Computed values

Task: estimate the MACE-MPA-0 (machine-learned potential) result for BiMg2Br (R-3m).
Answer: elastic stiffness constant C11 38.52 GPa, elastic stiffness constant C12 35.31 GPa, elastic stiffness constant C13 24.42 GPa, elastic stiffness constant C33 52.09 GPa and elastic stiffness constant C44 2.72 GPa

Task: estimate the PET-OMat-S (machine-learned potential) result for Cd2Pt2NiCr (R3m) (remark: not the ground state).
Answer: elastic stiffness constant C11 125.9 GPa, elastic stiffness constant C12 89.99 GPa, elastic stiffness constant C13 85.08 GPa, elastic stiffness constant C33 72.58 GPa and elastic stiffness constant C44 -8.30 GPa

Q: What does PET-OMat-S (machine-learned potential) give for NiMnAsBr (P3m1)?
A: The elastic stiffness constant C11 is 55.10 GPa, the elastic stiffness constant C12 is 36.45 GPa, the elastic stiffness constant C13 is -0.25 GPa, the elastic stiffness constant C33 is 36.49 GPa and the elastic stiffness constant C44 is -16.17 GPa.

Task: estimate the SevenNet-l3i5 (machine-learned potential) result for LuScBi2O6 (P3m1).
Answer: elastic stiffness constant C11 168.1 GPa, elastic stiffness constant C12 155.6 GPa, elastic stiffness constant C13 114.9 GPa, elastic stiffness constant C33 152.5 GPa and elastic stiffness constant C44 56.46 GPa

Task: estimate the rigid-ion Morse (force field) result for Li2MgSi2O6 (R-3).
Answer: elastic stiffness constant C11 196.0 GPa, elastic stiffness constant C12 147.9 GPa, elastic stiffness constant C13 -5.73 GPa, elastic stiffness constant C33 152.2 GPa and elastic stiffness constant C44 6.64 GPa

Q: What does PET-OMAD-S (machine-learned potential) give for IrMgAs2 (R3m)?
A: The elastic stiffness constant C11 is 95.58 GPa, the elastic stiffness constant C12 is 108.2 GPa, the elastic stiffness constant C13 is 56.24 GPa, the elastic stiffness constant C33 is 80.86 GPa and the elastic stiffness constant C44 is -19.65 GPa.

Q: What does MACE-MPA-0 (machine-learned potential) give for Hg2Mg5O7 (R-3m)?
A: The elastic stiffness constant C11 is 231.0 GPa, the elastic stiffness constant C12 is 84.89 GPa, the elastic stiffness constant C13 is 77.35 GPa, the elastic stiffness constant C33 is 256.3 GPa and the elastic stiffness constant C44 is -90.16 GPa.

Q: What does MACE-MPA-0 (machine-learned potential) give for niobium?
A: The elastic stiffness constant C11 is 233.3 GPa, the elastic stiffness constant C12 is 120.1 GPa and the elastic stiffness constant C44 is -16.71 GPa.
When Nb (Im-3m) is measured, the C11 is 246 GPa (bcc), the C12 is 129 GPa (bcc) and the C44 is 29 GPa (bcc, single crystal, 300 K, adiabatic).

Q: What does revPBE give for Ru (Im-3m) (remark: doubtful: the cell is unstable against strain in DFT)?
A: The elastic stiffness constant C11 is 48.10 GPa, the elastic stiffness constant C12 is 382.8 GPa and the elastic stiffness constant C44 is 172.6 GPa.

Task: estimate the PET-OMat-S (machine-learned potential) result for In2PCl (R-3m).
Answer: elastic stiffness constant C11 45.70 GPa, elastic stiffness constant C12 26.22 GPa, elastic stiffness constant C13 24.27 GPa, elastic stiffness constant C33 48.78 GPa and elastic stiffness constant C44 -1.96 GPa

Task: estimate the PET-OMat-S (machine-learned potential) result for CuAu3Pd (P3m1).
Answer: elastic stiffness constant C11 117.0 GPa, elastic stiffness constant C12 141.9 GPa, elastic stiffness constant C13 76.26 GPa, elastic stiffness constant C33 195.4 GPa and elastic stiffness constant C44 -21.80 GPa

Q: What does PET-MAD-S 1.6 (machine-learned potential) give for bct indium?
A: The elastic stiffness constant C11 is 41.10 GPa, the elastic stiffness constant C12 is 35.40 GPa, the elastic stiffness constant C13 is 35.49 GPa, the elastic stiffness constant C33 is 48.54 GPa and the elastic stiffness constant C44 is 3.69 GPa.
In the lab, In (I4/mmm) shows a C11 of 44.5 GPa (single crystal, 293 K), a C12 of 40 GPa (single crystal), a C13 of 41 GPa (tetragonal, In type), a C33 of 45.15 GPa (tetragonal, single crystal, 300 K, adiabatic) and a C44 of 6.6 GPa (tetragonal).

Task: estimate the PET-OMat-S (machine-learned potential) result for Au2AgBi (P-6m2).
Answer: elastic stiffness constant C11 64.60 GPa, elastic stiffness constant C12 76.69 GPa, elastic stiffness constant C13 67.95 GPa, elastic stiffness constant C33 120.3 GPa and elastic stiffness constant C44 19.37 GPa

Task: estimate the MACE-MPA-0 (machine-learned potential) result for ordered Na0.5Li0.5Sn2O3 (P-3m1).
Answer: elastic stiffness constant C11 130.7 GPa, elastic stiffness constant C12 61.54 GPa, elastic stiffness constant C13 6.08 GPa, elastic stiffness constant C33 16.28 GPa and elastic stiffness constant C44 -2.55 GPa

Task: estimate the PBEsol result for GaZn2K (F-43m) (remark: doubtful: the cell is unstable against strain in DFT).
Answer: elastic stiffness constant C11 40.89 GPa, elastic stiffness constant C12 25.32 GPa, elastic stiffness constant C44 -29.24 GPa, shear modulus (VRH average) 7.24 GPa, VRH-averaged elastic modulus E 20.11 GPa and Voigt-Reuss-Hill Poisson ratio ν_VRH 0.390

Task: estimate the SevenNet-l3i5+D3(BJ) (machine-learned potential) result for SnCdO2 (P4mm) (under 2 GPa pressure).
Answer: elastic stiffness constant C11 45.55 GPa, elastic stiffness constant C12 53.14 GPa, elastic stiffness constant C13 31.83 GPa, elastic stiffness constant C33 80.87 GPa and elastic stiffness constant C44 -5.52 GPa